{"compound": "SiC", "space_group": "F-43m", "system": "C-site P at the 90° Si-core Shockley partial, Burgers vector 1/6⟨112⟩, line along ⟨110⟩, glide plane (111), core structure: glide set, with the double-period reconstruction, one defect per 12.3 Å of line", "method": "HSE06 on r2SCAN geometries", "remark": "not checked against measurements", "thermodynamically stable defect charge state at the core, midgap Fermi level [e]": 1, "thermodynamically stable defect charge state in bulk, midgap Fermi level [e]": 1}
{"compound": "added Ir atom in a-SnO2", "system": "Fermi level at the middle of the band gap", "method": "r2SCAN+rVV10 on r2SCAN geometries", "remark": "not checked against measurements; a learned potential made the glass; no lower charge was tried; the cell was lower at charge 0, +1, +2 and +3, which isn't counted; charge or spin leaves the guest in some cells", "preferred charge state [e]": -1}
{"compound": "added Rh atom in a-Nb2O5", "system": "Fermi level at the middle of the band gap", "method": "r²SCAN", "remark": "not checked against measurements; a learned potential made the glass", "preferred charge state [e]": 3}
{"compound": "Si", "space_group": "Fd-3m", "system": "substitutional Tl on the Si site at the 90° Shockley partial dislocation, Burgers vector 1/6⟨112⟩, line along ⟨110⟩, glide plane (111), core structure: glide set, with the single-period reconstruction, one defect per 15.4 Å of line", "method": "HSE06 on r2SCAN geometries", "remark": "not checked against measurements", "thermodynamically stable defect charge state at the core, midgap Fermi level [e]": -1, "thermodynamically stable defect charge state in bulk, midgap Fermi level [e]": -1, "ε(+1/-1) − E_VBM,bulk at the core [eV]": 0.25, "(0/-1) transition level above the bulk valence band maximum for the defect in bulk material [eV]": 0.20}